AlCl3 adsorbed on Al-terminated RuAl(100) precovered with 1.9 chd per nm², 1.61 nm² cell, chd: 1,3-cyclohexadiene; rev-vdW-DF2; net atoms-in-molecules (AIM) charge of the adsorbate: -0.45 e; work-function difference between the surface with and without the adsorbate: 0.36 eV; highest-frequency harmonic mode of the adsorbate: 440 cm⁻¹
N atom on the mixed Al/Co-terminated CoAl(110) surface bearing 6.6 Al(CH3)/nm², surface cell area 0.91 nm²; rev-vdW-DF2; net atoms-in-molecules (AIM) charge of the adsorbate: -1.67 e; work-function difference between the surface with and without the adsorbate: -0.17 eV; highest-frequency harmonic mode of the adsorbate: 772 cm⁻¹
atomic N adsorbed on Si-terminated NbSi2(10-12) precovered with 3.9 Cl per nm², 1.53 nm² cell; rev-vdW-DF2; net atoms-in-molecules (AIM) charge of the adsorbate: -2.01 e; work-function difference between the surface with and without the adsorbate: -0.01 eV; highest-frequency harmonic mode of the adsorbate: 746 cm⁻¹
Cl atom adsorbed on Ru–Si-terminated CsCl-structured RuSi(110) bearing 12.3 O/nm², surface cell area 0.97 nm²; rev-vdW-DF2 (remark: the surface itself rearranges; the layer rearranges into a higher form than its reference, and a lower one may exist; an adsorbed state may be short-lived; the layer has a lower arrangement that the search missed; the search may have missed a lower arrangement of the layer; may include a further rebuilding of the surface); net atoms-in-molecules (AIM) charge of the adsorbate: -0.71 e; work-function difference between the surface with and without the adsorbate: 0.23 eV; highest-frequency harmonic mode of the adsorbate: 352 cm⁻¹
Pt(111) with adsorbed CH3C(CH2)(CH3)NH2; rev-vdW-DF2; net atoms-in-molecules (AIM) charge of the adsorbate: 0.23 e; change in work function due to adsorption of one adsorbate per 1.29 nm²: -1.26 eV; highest-frequency harmonic mode of the adsorbate: 3368 cm⁻¹
AlH3(N(CH3)3) adsorbed on Al/Ni-terminated NiAl(110) precovered with 3.0 (EtCp) per nm², surface cell area 1.64 nm²; rev-vdW-DF2; net atoms-in-molecules (AIM) charge of the adsorbate: 0.36 e; work-function difference between the surface with and without the adsorbate: -0.31 eV; highest-frequency harmonic mode of the adsorbate: 3094 cm⁻¹
(CH3)3CNH2/Ru(0001) precovered with hfac at a density of 1.3 nm⁻², 1.59 nm² cell, hfac: hexafluoroacetylacetonate; rev-vdW-DF2; net atoms-in-molecules (AIM) charge of the adsorbate: 0.27 e; work-function difference between the surface with and without the adsorbate: -0.62 eV; highest-frequency harmonic mode of the adsorbate: 3229 cm⁻¹
Al(CH3)2ClI adsorbate on D0₂₃-type ZrAl3(110), Al termination; rev-vdW-DF2; net atoms-in-molecules (AIM) charge of the adsorbate: -0.86 e; change in work function due to adsorption of one adsorbate per 1.47 nm²: 0.12 eV; highest-frequency harmonic mode of the adsorbate: 3017 cm⁻¹